Crystal, Space group, Method, Result
AlRuCoV, No. 216, r2SCAN+SOC, orbital moment of Ru for c-axis magnetisation 0.003 Bohr magnetons; m_L(Co) with spins along the a direction 0.040 Bohr magnetons
RhMnCaAs2, No. 119, r2SCAN+SOC, orbital contribution to the Mn magnetic moment with spins oriented along [−0.63 0 1] 0.016 Bohr magnetons; orbital contribution to the As magnetic moment with spins oriented along [−0.63 0 1] 0.003 Bohr magnetons; orbital contribution to the Mn magnetic moment with spins oriented along [1 0 0.08] 0.020 Bohr magnetons
PdCo8Hf3, No. 160, r2SCAN+SOC, orbital moment of Pd for c-axis magnetisation 0.004 Bohr magnetons; m_L(Pd) with spins along the a direction 0.006 Bohr magnetons
Ga2Pt2Mn, No. 59, r2SCAN+SOC, m_L(Mn) with spins along the a direction 0.020 Bohr magnetons; Mn orbital moment for magnetization along the b axis 0.021 Bohr magnetons